Simulation summary

We ran MACE-MPA-0 (machine-learned potential) on a sheet of YCBr (space group C2/m) (1 layer) (remark: doubtful: it includes the strain energy of another functional's geometry) and found that its enthalpy of formation is -1.21 eV/atom.
When GaBiIn2O6 (space group R3, #146) is calculated with DFT-PBE, the electron band mass is 0.58 mₑ.
We ran DFT-PBEsol on CuAuHf2Si4 (space group P-4m2, #115) and found that its length of lattice vector a is 3.714 Å and its unit cell dimension c is 9.020 Å.
We ran DFT-PBE on the (010) surface of CoFe (space group Cmmm) (12.1 Å film) and found that its surface energy γ is 2.26 J/m2.
We ran DFT-r2SCAN on RhPb2 (space group I4/mcm) and found that its DOS within ~0.2 eV of EF is 0.525 states/eV per atom.
When Si2CGe (space group P3m1, #156) is calculated with DFT-r2SCAN, the DOS within ~0.4 eV of EF is 0.131 states/eV per atom.
When AlGaSb2(11-20) (space group R3m, #160) (slab thickness = 4.4 Å) is calculated with DFT-r2SCAN, the ionization potential is 5.20 eV.
We ran DFT-PBE on BiSeCl(010) (space group Pnma, #62) (slab thickness = 4.2 Å) and found that its theoretical lowest direct band-gap energy E_dir is 2.391 eV.